Calculated properties

Formula & Symmetry & Functional & Remark & Energy of mixing from BaCuSb and SrCuSb in the P63/mmc structure [meV/atom] \\
\hline
ordered Ba0.25Sr0.75CuSb & C2/m & r2SCAN+SOC & doubtful: it includes the strain energy of another functional's geometry & 4.845 \\